DFT results

Bi$_3$S$_3$O$_2$ in I4/mmm, +1.5% axial strain in the [100] direction | r2SCAN+D3(BJ) | energy relative to the unstrained cell 1.458 meV/atom | uniaxial stress, positive in tension 1.515 GPa
Pb$_2$Au$_2$LiNaTe$_4$ in P2, -3% axial strain in the [100] direction | DFT-r2SCAN | energy relative to the unstrained cell 2.550 meV/atom | uniaxial stress, positive in tension -0.827 GPa